We ran r²SCAN on ordered Mg0.5Zn0.5Te (space group P-4m2, #115) and found that its volume is 31.1 Å³ per atom.
We ran PET-OMat-S (machine-learned potential) on KZn4P3 (space group R-3m, #166) and found that its lowest optical phonon at the zone centre (negative if imaginary) is 44.94 cm⁻¹.
We ran r²SCAN+rVV10 on Co2CrS4 (space group P-42m) (remark: doubtful) and found that its lowest optical phonon at the zone centre (negative if imaginary) is -372.4 cm⁻¹.
We ran PET-OMAD-S (machine-learned potential) on RhAl3 (space group C2/c) and found that its bulk modulus is 126 GPa.
We ran r²SCAN on rhombohedral nickel carbide (remark: without LO-TO splitting) and found that its highest zone-center phonon is 687 cm⁻¹.
We ran HSEsol on BaAuSn (space group P63/mmc, #194) and found that its density of states within about 0.2 eV of the Fermi level is 0.836 states/eV per atom.
We ran GGA-PBEsol on HfAuIn (space group F-43m, #216) and found that its lowest optical phonon at the zone centre (negative if imaginary) is 139.1 cm⁻¹ and its birefringence (extraordinary less ordinary index) is 0.000.
We ran r²SCAN+D3(BJ)-ATM on Sr3VBiO8 (space group R3m, #160) and found that its calculated smallest direct gap is 2.289 eV.
We ran r²SCAN+D4 on CsGaPH (space group P3m1) and found that its volume is 22.7 Å³ per atom.
Experimentally, As2Se3 (amorphous) has an optical gap of 1.8 eV (300 K, optical absorption). We ran PBE0 on As2Se3 (space group C2/m) and found that its calculated band gap is 1.62 eV.
When SrPdNi4 (space group P-6m2, #187) is calculated with optB88-vdW (remark: doubtful: it includes the strain energy of another functional's geometry), the formation energy is -0.12 eV per atom.
When HfRu2Sb (space group P4/mmm, #123) is calculated with MS2, the formation energy is -0.52 eV per atom.